Simulation summary

With r2SCAN+rVV10, we obtain for the band of the Si-O stretch of OH bonded to Si (mixed with the bend of OH bonded to Si; motion of the slab's own bonds; 3 modes per cell) at the reacting site before the step O-H* + SiMe2(NMe2)2 → O-SiMe2(NMe2)* + HNMe2 on hydroxylated (101) face of α-cristobalite SiO2 with 4.9 OH nm⁻² present as single silanols (slab model with a cell area of 1.6 nm²) an average bond length for the stretching mode of 1.630 Å, an axial component of the bond's Cartesian interatomic force constant of 26.3 eV/Å² and a weight of the assigned motion in the band of 54 %.